Simulation summary

| Compound | Case | Theory | Remark | Result |
|---|---|---|---|---|
| bilayer α-In₂Se₃-type Al₂Te₃ with both fourfold sides at the interface, sliding from AcBbA BcCaB to AcBbA CaAbC stacking | atomic planes listed from the bottom, A/B/C for anions and a/b/c for cations | LDA | not checked against measurements; the LDA lacks long-range dispersion | interlayer binding energy 9.29 meV/Å² |
| 3L MoS₂/WS₂/WS₂ (bottom → top, AbA CaC AbA) | sites labeled bottom to top, uppercase for anions and lowercase for cations, strained to the same lattice parameter | rev-vdW-DF2 | not checked against measurements; this method probably binds layers somewhat too strongly | interlayer binding energy (per interface) 22.47 meV/Å² |
| 4-layer MoSe₂ with mixed R- and H-type stacking (AbA BcB CbC BcB) | atomic planes listed from the bottom, A/B/C for anions and a/b/c for cations | rev-vdW-DF2 | not checked against measurements; sensitive to the choice of valence shells | interlayer binding energy (per interface) 22.86 meV/Å² |
| parallel bilayer of CdI₂ along the sliding pathway from AbC/AbC to AbC/BcA stacking | atomic planes listed from the bottom, A/B/C for anions and a/b/c for cations | LDA | not checked against measurements; the LDA lacks long-range dispersion | interlayer binding energy (in AbC AbC stacking) 8.03 meV/Å² |
| a bilayer of BiTeBr (Te-Bi-Br from the bottom) sliding from AbC AcB to AbC BaC stacking | sites lettered from the bottom, anions in capitals | rev-vdW-DF2 | not checked against measurements; sensitive to the choice of valence shells | interlayer binding energy (in AbC BaC stacking) 14.35 meV/Å²; sliding barrier (out of AbC BaC stacking) 22.54 meV per unit cell; sliding barrier per area (out of AbC BaC stacking) 1.422 meV/Å²; sliding barrier (out of AbC AcB stacking) 18.29 meV per unit cell; peak interlayer shear stress (out of AbC BaC stacking) 291 MPa |
| 3-layer stack of BN in Ab Ca Ac stacking | atomic planes listed from the bottom, A/B/C for anions and a/b/c for cations | rev-vdW-DF2 | not checked against measurements; this method probably binds layers somewhat too strongly | interlayer binding energy (per interface) 20.76 meV/Å² |
| a 6-layer stack of WSe2 in AbA BcB CaC BcB AbA BcB stacking | sites lettered from the bottom, anions in capitals | optB86b-vdW | not checked against measurements; sensitive to the choice of valence shells | interlayer binding energy (per interface) 24.85 meV/Å² |
| a bilayer of GaSe-type Ga2SSe (Se-Ga-Ga-S from the bottom) on GaS sliding from AbbA BccB to AbbA CaaC stacking | sites lettered from the bottom, anions in capitals, strained to a common lattice | LDA | not checked against measurements; the LDA lacks long-range dispersion | interlayer binding energy (in AbbA CaaC stacking) 8.72 meV/Å² |
| monolayer H-MoTe2 on a polar monolayer of CuGaP2Se6 | √3×√3 on 1×1 cells, rotated by 30°, the polar layer strained to fit, the polar layer's dipole away from H-MoTe2, which lies on its side without the Cu | r2SCAN+rVV10 | not checked against measurements; the polarity is only the starting one, as the polar layer doesn't keep both | interlayer binding energy 20.13 meV/Å²; interlayer spacing between the facing atomic planes 3.450 Å; electrostatic potential step (vacuum above minus below) -0.071 V; electron transfer from the polar layer to H-MoTe2 1.30 ×10¹² cm⁻² |
| 5-layer WS₂ in AbA BaB CbC BaB AbA stacking | atomic planes listed from the bottom, A/B/C for anions and a/b/c for cations | rev-vdW-DF2 | not checked against measurements; this method probably binds layers somewhat too strongly | interlayer binding energy (per interface) 22.71 meV/Å² |
| MoS₂ multilayer (5 layers, AbA/BcB/AbA/BcB/CaC stacking, bottom to top) | atomic planes listed from the bottom, A/B/C for anions and a/b/c for cations | rev-vdW-DF2 | not checked against measurements; this method probably binds layers somewhat too strongly | interlayer binding energy (per interface) 22.66 meV/Å² |
| a 3-layer stack of α-In2Se3-type Ga2Se3 (fourfold side up) in AcBbA BaCcB CbAaC stacking | sites lettered from the bottom, anions in capitals | rev-vdW-DF2 | not checked against measurements; rough, as the gap is nearly or fully closed; sensitive to the choice of valence shells | interlayer binding energy (per interface) 17.12 meV/Å² |
| bilayer of GaSe-type GaInS2 (S-In-Ga-S from the bottom) on GaSe sliding from AbbA BaaB to AbbA CbbC stacking | sites labeled bottom to top, uppercase for anions and lowercase for cations, strained to the same lattice parameter | optB86b-vdW | not checked against measurements; sensitive to the choice of valence shells | interlayer binding energy (in AbbA CbbC stacking) 18.99 meV/Å²; sliding barrier (out of AbbA CbbC stacking) 14.70 meV per unit cell; sliding barrier per area (out of AbbA CbbC stacking) 1.208 meV/Å²; sliding barrier (out of AbbA BaaB stacking) 14.14 meV per unit cell; peak interlayer shear stress (out of AbbA CbbC stacking) 290 MPa |
| bilayer of GaSe-type GaInSe2 (Se-In-Ga-Se from the bottom) on ZrSe2 sliding from AbC AccA to AbC BaaB stacking | sites labeled bottom to top, uppercase for anions and lowercase for cations, strained to the same lattice parameter | r2SCAN+rVV10 | not checked against measurements | interlayer binding energy (in AbC AccA stacking) 16.27 meV/Å²; sliding barrier (out of AbC AccA stacking) 21.59 meV per unit cell; sliding barrier per area (out of AbC AccA stacking) 1.698 meV/Å²; sliding barrier (out of AbC BaaB stacking) 6.96 meV per unit cell |
| bilayer of SnSSe (S-Sn-Se from the bottom) on GaSe sliding from AbbA BaC to AbbA CbA stacking | sites labeled bottom to top, uppercase for anions and lowercase for cations, strained to the same lattice parameter | optB86b-vdW | not checked against measurements; sensitive to the choice of valence shells | interlayer binding energy (in AbbA CbA stacking) 19.90 meV/Å²; sliding barrier (out of AbbA CbA stacking) 23.18 meV per unit cell; sliding barrier per area (out of AbbA CbA stacking) 1.891 meV/Å²; sliding barrier (out of AbbA BaC stacking) 13.90 meV per unit cell; peak interlayer shear stress (out of AbbA CbA stacking) 416 MPa |
| bilayer of MoSiGeN4 (N-Ge-N-Mo-N-Si-N from the bottom) on MoSiGeN4 (N-Si-N-Mo-N-Ge-N from the bottom) sliding from AbBcBbA BcCaCcB to AbBcBbA CaAbAaC stacking | atomic planes listed from the bottom, A/B/C for anions and a/b/c for cations | optB86b-vdW | not checked against measurements; this method probably binds layers somewhat too strongly | interlayer binding energy 25.51 meV/Å²; sliding barrier 12.75 meV per unit cell; sliding barrier per area 1.688 meV/Å² |
| bilayer of PtSSe (S-Pt-Se from the bottom) on GaS sliding from AbbA BcA to AbbA CaB stacking | sites labeled bottom to top, uppercase for anions and lowercase for cations, strained to the same lattice parameter | LDA | not checked against measurements; the LDA lacks long-range dispersion | interlayer binding energy (in AbbA BcA stacking) 11.41 meV/Å² |
| bilayer of ZrSSe (S-Zr-Se from the bottom) sliding from AbC AcB to AbC BaC stacking | atomic planes listed from the bottom, A/B/C for anions and a/b/c for cations | optB86b-vdW | not checked against measurements; sensitive to the choice of valence shells | interlayer binding energy (in AbC BaC stacking) 21.11 meV/Å²; sliding barrier (out of AbC BaC stacking) 14.12 meV per unit cell; sliding barrier per area (out of AbC BaC stacking) 1.186 meV/Å²; sliding barrier (out of AbC AcB stacking) 10.54 meV per unit cell; peak interlayer shear stress (out of AbC BaC stacking) 263 MPa |
| a bilayer of BiTeI (Te-Bi-I from the bottom) sliding from AbC AbC to AbC BcA stacking | sites lettered from the bottom, anions in capitals | LDA | not checked against measurements; the LDA lacks long-range dispersion | interlayer binding energy (in AbC AbC stacking) 11.65 meV/Å² |
| heterostructure of GaSe-type monolayer AlS on polar monolayer α-In₂Se₃ | 2×2 on √3×√3 cells, rotated by 30°, the polar layer strained to fit, the polar layer's dipole away from GaSe-type AlS, which lies on its sixfold side | optB86b-vdW | not checked against measurements; sensitive to the choice of valence shells | interlayer binding energy 16.25 meV/Å²; interlayer spacing between the facing atomic planes 3.360 Å |
| bilayer of GaSe-type GaInTe2 (Te-In-Ga-Te from the bottom) on GaSe-type GaInTe2 (Te-Ga-In-Te from the bottom) sliding from AbbA BaaB to AbbA CbbC stacking | atomic planes listed from the bottom, A/B/C for anions and a/b/c for cations | rev-vdW-DF2 | not checked against measurements; sensitive to the choice of valence shells | interlayer binding energy (in AbbA CbbC stacking) 15.99 meV/Å²; sliding barrier (out of AbbA CbbC stacking) 22.58 meV per unit cell; sliding barrier per area (out of AbbA CbbC stacking) 1.475 meV/Å²; sliding barrier (out of AbbA BaaB stacking) 19.76 meV per unit cell; peak interlayer shear stress (out of AbbA CbbC stacking) 316 MPa |
| 4-layer stack of H-MoTe2 in AbA BcB AbA BcB stacking | atomic planes listed from the bottom, A/B/C for anions and a/b/c for cations | optB86b-vdW | not checked against measurements; sensitive to the choice of valence shells | interlayer binding energy (per interface) 24.87 meV/Å² |
| a stack of MoSe2, MoSe2 and WSe2 (bottom to top) in AbA CaC BcB stacking | sites lettered from the bottom, anions in capitals, strained to a common lattice | rev-vdW-DF2 | not checked against measurements; sensitive to the choice of valence shells | interlayer binding energy (per interface) 22.59 meV/Å² |
| a bilayer of ZrSSe (Se-Zr-S from the bottom) on PtSe2 sliding from AbC AbC to AbC BcA stacking | sites lettered from the bottom, anions in capitals, strained to a common lattice | rev-vdW-DF2 | not checked against measurements; sensitive to the choice of valence shells | interlayer binding energy (in AbC AbC stacking) 21.46 meV/Å²; sliding barrier (out of AbC AbC stacking) 41.27 meV per unit cell; sliding barrier per area (out of AbC AbC stacking) 3.457 meV/Å²; sliding barrier (out of AbC BcA stacking) 5.80 meV per unit cell; peak interlayer shear stress (out of AbC AbC stacking) 699 MPa |
| a bilayer of HfSSe (S-Hf-Se from the bottom) on SnS2 sliding from AbC AcB to AbC BaC stacking | sites lettered from the bottom, anions in capitals, strained to a common lattice | optB86b-vdW | not checked against measurements; sensitive to the choice of valence shells | interlayer binding energy (in AbC BaC stacking) 20.67 meV/Å²; sliding barrier (out of AbC BaC stacking) 21.04 meV per unit cell; sliding barrier per area (out of AbC BaC stacking) 1.804 meV/Å²; sliding barrier (out of AbC AcB stacking) 8.62 meV per unit cell; peak interlayer shear stress (out of AbC BaC stacking) 386 MPa |